First-principles data

* orthorhombic In4AlSbAs6 [C222]: DFT-PBE V/N 29.3 A^3/atom
* monoclinic ordered K3Ta0.5Nb0.5Se8 [C2], (001)-plane biaxial strain: +2%: SevenNet-0 (machine-learned potential) V/N 32.2 A^3/atom
* rhombohedral Sn3HfO8 [R-3]: DFT-PBE V/N 11.6 A^3/atom
* Mn2NiO3 [P-3m1]: PET-OMat-S (machine-learned potential) V/N 10.8 A^3/atom